DFT results

formula & space group & functional & magnetic moment [μB/atom] \\
\hline
CsBa$_3$Ca$_{12}$Nb$_{16}$O$_{48}$ & Fm$\bar{3}$, No. 202 & r2SCAN & 0.0 \\